DFT results

r2SCAN on HSE06 geometries predicts that F on O's site next to Fe on Ga's site in β-Ga2O3 (C2/m) (charge 0, spin 2, on the O site with 3 Ga at a mean 1.91 Å and the Ga site with 6 O at a mean 2.00 Å, about C1 symmetry, nucleus: O with 3 Ga at 1.84 to 2.03 Å and 1 Fe at 2.13 Å, 2.13 Å from the atom with the most spin) (remark: the sign means little, as η is near 1) has a C<sub>Q</sub>(¹⁷O) of 3.01 MHz.
optB86b-vdW on r2SCAN geometries predicts that Ir<sub>i</sub> in titanium diboride (TiB<sub>2</sub>) (P6/mmm) (remark: not checked against measurements; may not be converged with the cell's size; it pushes an atom of B off its site) has an E<sub>sol</sub>(Ir) vs. bulk Ir of 9.98 eV.